Calculated properties

## m-hafnium(IV) oxide, substitutional Ca impurity at the Hf site adjacent to a substitutional Ta impurity at the Hf site (CaHf–TaHf), charge -2, spin 1/2, about C1 symmetry, nucleus: O with 1 Ta at 2.04 Å and 2 Hf at 2.06 to 2.12 Å, 2.04 Å from the atom with the most spin
HSE06 results
¹⁷O principal hyperfine coupling constant (smallest in magnitude): -3.25 MHz
intermediate-magnitude principal value of the ¹⁷O hyperfine tensor: 6.11 MHz
¹⁷O A-tensor eigenvalue of largest magnitude: 7.86 MHz
A_iso^core(¹⁷O): 0.96 MHz